crystal, symmetry, case, method, remark, result
orthorhombic Sc₅Ga₂Si, "Fmmm, No. 69", "neutral Sc antisite on the Ga site (Sc_Ga), 32-atom cell", HISS, -, N(E) within ~0.4 eV of EF 0.605 states/eV per atom
tetragonal CoNiCu, "P4/nmm, No. 129", -, DFT-PBEsol, -, net spin moment 0.69 Bohr magnetons per atom
NbIrCo2, P4/mmm, -, HSE12s, -, N(E) within ~0.4 eV of EF 0.353 states/eV per atom
Ba2CdTeO6, R-3, "neutral Cd-on-Ba antisite, 30-atom cell, from the pure elements", r2SCAN+D3(BJ), doubtful: it includes the strain energy of another functional's geometry, defect formation enthalpy ΔHf 5.38 eV